## polar orthorhombic (Pca21) HfO2 with Ti on 12.5% of the cation sites, (001)-oriented film at 0% epitaxial strain, biaxial, one Hf28Ti4O64 special quasirandom structure, uniform switching in which polar layers become spacers and vice versa
r2SCAN results
remark: not checked against measurements
ferroelectric switching energy barrier: 25.7 meV per formula unit
energy of the polarization-reversed state with respect to the starting state, for a fixed dopant arrangement: -0.7 meV per formula unit
spontaneous polarization P_s (half the switched charge along c): 49.5 μC/cm2

## the reaction SiCl2F2* → SiClF2* + Cl* on Co/Si-terminated CoSi2(110)
rev-vdW-DF2 results
remark: not checked against measurements
reaction energy for separately adsorbed reactants and products: -0.86 eV

## the gas-phase dissociative ionization e⁻ + PH2(hmds) → PH2⁺ + hmds + 2 e⁻, hmds: bis(trimethylsilyl)amido
ωB97M-V//ωB97X-D3(BJ) results
remark: not checked against measurements
reaction threshold energy from thermochemistry at 0 K: 13.12 eV

## SiH2I adsorbed on Co/Si-terminated CoSi(100) precovered with 1.9 (EtCp) per nm², 1.56 nm² cell
r2SCAN+rVV10//rev-vdW-DF2 results
remark: the same calculation in rev-vdW-DF2 missed its lab check on clean surfaces; the slab's lower magnetic state isn't used; the clean surface's cell may differ in width
adsorption energy penalty vs. the clean surface (positive = weaker binding): -0.03 eV

## gallium(II) sulfide (GaS) (space group #194), β-GaS structure, uniaxial tensile stress along [0001]
rev-vdW-DF2 results
true tensile stress σ at ε = 1%: 0.32 GPa
true tensile stress σ at ε = 2.5%: 0.71 GPa
true tensile stress σ at ε = 5%: 1.05 GPa
true tensile stress σ at ε = 5.6%: 1.12 GPa
true tensile stress σ at ε = 6.2%: 1.14 GPa
true tensile stress σ at ε = 7.5%: 1.23 GPa

## Ga vacancy near the pseudomorphic Al0.25Ga0.75N/GaN(0001) interface, 1.0 Å into Al0.25Ga0.75N from interface 2, N-face GaN (000-1) / Al0.25Ga0.75N, 4-fold N coordination
HSE06 results
remark: one site in one model; the defect moves or rebonds away from this site; not converged with the cell's size; a broken-symmetry spin state; this method missed its lab check
spacing of the (q/q−1) and (q+1/q) charge transition levels, U_eff = ε(q/q−1) − ε(q+1/q), at q = +2: -0.40 eV

## a free-standing (112) film of 7 cation layers cut from tetragonal (P42/nmc) HfO2, indexed on a 3.6 × 3.6 × 5.2 Å cell, bare
HSE06 on r2SCAN+rVV10 geometries results
remark: this method missed its lab check; the k-mesh can miss a band edge
ionization energy (IE) from the bulk VBM to the mean vacuum level of the two faces: 7.92 eV

## amorphous Y2O3, one Ar atom, at one cell's lowest site, centred 1.41 Å from the nearest atom of the undisturbed glass, closest contact Ar to Y 2.78 Å, at rest
r2SCAN+rVV10 results
remark: a learned potential made the glass; bonds of the glass change
harmonic wavenumber ν̃ of the highest-frequency guest mode in a rigid glass matrix: 200 cm-1
harmonic wavenumber ν̃ of the 2nd highest guest mode in a rigid glass matrix: 160 cm-1
3rd highest harmonic normal-mode frequency of the gas species with the glass network fixed: 150 cm-1

## amorphous In-Zn oxide (In:Zn = 5:1), O atom (bonded to 3 In and 1 Zn; 2.56 Å from the defect) at an O vacancy holding one H (charge -1; as H on metal; the missing O was bonded to 3 In; nearest metals In at 1.9 Å, In at 2.0 Å, In at 3.4 Å, In at 3.5 Å and Zn at 3.5 Å)
HSE06 on r2SCAN geometries results
remark: such values missed their lab check; a learned potential made the glass; it may ionize in a larger cell; metals trap two of the electrons, and in HSE06 such forms are almost never as stable as charge +1
¹⁷O quadrupolar coupling constant C_Q: -1.55 MHz

## the reaction SiHCl3* → SiCl3* + H* on Si-terminated TaSi2(10-12) precovered with 3.9 N(CH3)2 per nm², 1.53 nm² cell
harmonic transition-state theory on optB88-vdW//rev-vdW-DF2 results
remark: the same calculation in rev-vdW-DF2 missed its lab check on clean surfaces' barriers; the barrier may be too low, as DFT didn't follow the whole path; may be too fast, as any rise to the separated fragments isn't counted
log10(k_1/s⁻¹), forward step, T = 200 °C: 0.6
log10(k_1/s⁻¹), forward step, T = 300 °C: 2.7
log10(k_1/s⁻¹), forward step, T = 400 °C: 4.2
base-10 logarithm of the reaction probability per incident gas molecule at 300 °C, if not blocked by the layer: -9.4

## 4H-SiC (space group P63mc), N on C's site next to a vacancy of C, on the hexagonal site of C and the quasi-cubic site of C, net spin 1 μB at charge +2 and 0 μB at charge +1
DD-r2SCAN results
remark: the pair isn't bound at some charges
configuration coordinate displacement ΔQ for the +2/+1 transition: 3.12 amu^½ Å
peak atomic displacement for the +2/+1 charge-state pair: 0.29 angstrom

## interstitially incorporated Mo in amorphous As2Se3, Fermi level at the middle of the band gap
r2SCAN results
remark: this method missed its lab check; a learned potential made the glass; no lower charge was tried; the guest binds to a flaw of the glass in some cells
equilibrium charge state: 0.00 e

## hydroxylated monoclinic ZrO2(-111), with 4.5 bridging OH per nm², C atom (in C12H10Co2O6; bonded to O, C and 2 Co) of reacted dicobalt hexacarbonyl tert-butylacetylene (rearranged), coverage 0.75 per nm²
r2SCAN on r2SCAN+rVV10 geometries results
remark: other products may be lower
net Bader charge of the carbon atom in the ground state: 0.67 e
q_Bader(C) with the core hole (hole charge included): -0.27 e
adsorbate Bader electron gain in the core-hole state (overstates charge transfer): 0.16

## amorphous Ga-Zn oxide (Ga:Zn = 5:1), O atom (neighbours Ga at 1.87 Å (which has 4 O), Ga at 1.87 Å (4 O), Zn at 1.97 Å (4 O); 2.53 Å from the defect) at an O vacancy (charge 0; the missing O was bonded to 2 Ga and 1 Zn; nearest metals Ga at 1.4 Å, Ga at 1.6 Å, Zn at 2.3 Å, Ga at 2.8 Å and Ga at 3.2 Å)
LAK on r2SCAN geometries results
remark: such values missed their lab check; a learned potential made the glass
¹⁷O quadrupolar coupling constant C_Q: 4.77 MHz
electric-field-gradient (EFG) asymmetry η: 0.41

## the aqueous oxidation of the Si-H bond of Si-H on the dimer of a nine-atom cage cut from Si(100) and capped with H (a cluster model of silicon) by H2O2 with HF, 3 further explicit waters, etchant at 1 mol/L, its parts already together, one-step oxidation
LC-ωPBE-D3(BJ)/SMD//B3LYP-D4 results
remark: this method missed its lab check
Gibbs free energy of association of the separated reactants into the reactant complex at 25 °C: 17.2 kJ mol⁻¹
ΔG(separated reactants → TS) at 25 °C with Si–O/H–O forming, Si–H/O–O breaking and 4 H transferring: 158.8 kJ mol⁻¹
ΔG of the product complex vs. separated reactants (25 °C): -386.4 kJ mol⁻¹

## tetragonal strontium titanate (space group #140), Ir_Ti, charge 0, spin 1/2, about C1 symmetry, nucleus: O with 1 Ti at 1.94 Å, 1 Ir at 1.97 Å and 2 Sr at 2.67 to 2.70 Å, 1.97 Å from the atom with the most spin, mean of 2 alike
HSE06 results
remark: some of the distortion may be the host's own
N_p↑ − N_p↓ in the atom's PAW sphere: 0.051 electrons

## reaction SiH3N(CH3)2* → N(CH3)2* + SiH3* on Si-terminated MnP-type RhSi(011) (axes b < a < c) precovered with 3.8 CH2CHCH2 per nm², surface cell area 1.58 nm²
harmonic transition-state theory on optB88-vdW//rev-vdW-DF2 results
remark: the same calculation in rev-vdW-DF2 missed its lab check on clean surfaces' barriers; the layer rearranges into a higher form than its reference, and a lower one may exist; an adsorbed state may be short-lived; it may split as it lands; the layer has a lower arrangement that the search missed; only an estimate, as no saddle converged; may be too fast, as any rise to the separated fragments isn't counted
log10(k_1/s⁻¹), forward step, T = 200 °C: 10.7
log10(k_1/s⁻¹), forward step, T = 300 °C: 11.1
log10(k_1/s⁻¹), forward step, T = 400 °C: 11.4

## aluminum atom replacing tungsten next to a missing selenium atom in a free-standing 2H-WSe2 monolayer
HSE06 results
remark: a charge is only barely stable; such values missed their lab check
charge-state transition level (+1/0) referenced to the VBM: 0.14 eV
donor ionization energy (+1/0): 1.94 eV
ε(+1/0) vs. vacuum: -5.34 eV

## a 6-atom Sn cluster on bare GaAs(110), unreacted with the surface
rev-vdW-DF2 results
remark: the same calculation in r2SCAN+rVV10 missed its lab check; the flat form isn't level
E_upright/heaped − E_flat: 0.37 eV

## the gas-phase abstraction Ni(dmap)2 + CH3 → Ni(CH3N(CH3)CHCH(CH3)O)(dmap) + CH4, dmap: 1-dimethylamino-2-propoxide
ωB97X-D3(BJ) results
activation entropy ΔS‡ at 298 K and 1 bar for the doublet pathway from isolated reactants: -130.1 J/(mol K)
ΔZPVE from the separated reactants to the doublet TS: -3.4 kJ mol⁻¹

## hydrogenated amorphous SiCN with 21 atomic percent hydrogen (simulated as Si46N32C26H28), reaction Si-H + HBr → Si-Br + H2 of one molecule with one Si-H bond, at one 1.49 Å bond picked for a low transition state, with the attacked Si bonded to H at 1.49, N at 1.77, C at 2.01 and C at 2.08 Å, and the leaving H to 1 Si
PBE0-D3(BJ) on r2SCAN+rVV10 geometries results
remark: the same calculation in r2SCAN+rVV10 missed its lab check on reaction energies; the glass is a bond-switching model; this glass's gap and easiest reactions may be those of defects; the molecule splits at another bond first
final-state energy relative to the free reactant molecule and pristine glass (by-product in the gas phase, negative if exoergic): -0.87 eV

## single-layer MoS2 with an amorphous HfO2 overlayer, Hf atom (bonded to 5 O at 1.94 to 2.55 Å and 1 S at 2.92 Å; 2.0 Å from the defect's centre; 1.4 Å into the amorphous HfO2 from the interface) at an O dangling bond (backed by two Hf) (charge -1; 1.2 Å into the amorphous HfO2 from the interface) in a stack
HSE06 ΔSCF on HSE06+D3(BJ) geometries results
remark: atoms' shifts narrowly missed their lab check; one small model of the interface; the frozen core made Hf's shifts 21% too large in test molecules
ΔBE (Hf 4f, same atom, with defect minus without): -0.72 eV

## molybdenum phosphide (MoP) (space group #187), Re_i migration
RPBE on r2SCAN geometries results
remark: not checked against measurements
migration barrier within the (001) plane: 0.67 eV
activation energy for migration in three dimensions: 1.09 eV
formation energy of the highest transition state for Re migration, referenced to bulk Re: 7.82 eV

## gaseous W(CO)4(PF3), name: tetracarbonyl(trifluorophosphine)tungsten
binary-encounter-Bethe (BEB) theory on G0W0 levels//ωB97X-D3(BJ) results
remark: not checked against measurements
peak total electron-impact ionisation cross-section: 23.9 Å²
electron impact energy at maximum σ_ion: 90 eV

## trisilylamine adsorbed on fluorinated rutile TiO2(110), with 5.2 terminal F and 5.2 bridging F per nm², molecular adsorption, coverage 0.87 nm⁻²
rev-vdW-DF2//r2SCAN+rVV10 results
remark: not checked against measurements; the gap nearly closes, so it's sensitive to the cell and method; depends on the slab's thickness; the surface is metastable, as it has a lower form; at best metastable, as a reacted form is lower in r2SCAN+rVV10
adsorption energy (negative if bound): -0.37 eV

## Sn(NMe2)4 adsorbed on bare β-Si3N4(0001), molecular adsorption, coverage 0.67 nm⁻²
RPBE-D3//r2SCAN+rVV10 results
remark: not checked against measurements; the surface is metastable, as it has a lower form
adsorption energy (negative if bound): -4.94 eV

## clean (0001) surface of cobalt, band of the antisymmetric Co-O stretch of O bonded to three Co and Mo (one mode per cell) at the reacting site after the step MoOCl4 → MoOCl3* + Cl*, cell area 0.8 nm²
r2SCAN+rVV10 results
remark: the product may have lower forms
mean internuclear distance r of the bonds taking part in the stretch: 1.958 angstrom
Cartesian interatomic force constant along the bond: 6.0 eV/Å²

## cyclo-CH2CH2CH2CH2CH2CH2CH2CH2 adsorbed on Pt(111)
r2SCAN+rVV10//rev-vdW-DF2 results
remark: the same calculation in rev-vdW-DF2 missed its lab check on binding energies
ΔG of adsorption at 200 °C and a pressure of 10 Pa, harmonic adsorbate model: 0.11 eV
ΔG of adsorption at 300 °C and a pressure of 10 Pa, harmonic adsorbate model: 0.37 eV
ΔG of adsorption at 400 °C and a pressure of 10 Pa, harmonic adsorbate model: 0.62 eV

## one Cu atom adsorbed on the Au(111) slab with an applied equibiaxial tensile strain of 1.5%
transition-state theory on r2SCAN+rVV10 results
remark: not checked against measurements; only a scale, as the barrier is under 3 kT
single-path hopping rate in the most favourable direction at 250 °C: 2.1e+11 s⁻¹
single-path hopping rate in the most favourable direction at 400 °C: 3.8e+11 s⁻¹

## ZrO2 (polar orthorhombic, No. 29) doped with Al on 3.12% of cation sites and H on 1.56% of anion sites, zero stress, one Zr31AlO63H SQS supercell, coherent switching, oxygen moving across the cation planes, Pbcm pathway
r2SCAN+rVV10 results
mean anion shift relative to the cation sublattice: 0.721 angstrom
average dynamical charge per anion along the switching path: -2.03 e

## argutite (germanium dioxide), N_O–As_Ge center, charge +1, spin 1/2, about Cs symmetry, nucleus: N with 1 As at 1.88 Å and 2 Ge at 1.93 to 1.97 Å, part of the defect and with the most spin
DD-PBE0 on HSE06 geometries results
isotropic part of the nitrogen-14 hyperfine tensor: 35.1 MHz
dipolar hyperfine coupling T of ¹⁴N (A∥ = A_iso + 2T): 42.5 MHz
e²Qq/h (¹⁴N): 3.32 MHz
site spin magnetisation (Voronoi-cell integration): 0.893 electrons

## polar orthorhombic (Pca21) Hf0.5Zr0.5O2 with S on 6.25% of the anion sites, zero stress, one Hf16Zr16O60S4 SQS supercell, coherent switching, oxygen moving across the cation planes, Pbcm pathway
r2SCAN+rVV10 results
mean anion shift relative to the cation sublattice: 0.559 angstrom
average dynamical charge per anion along the switching path: -2.06 e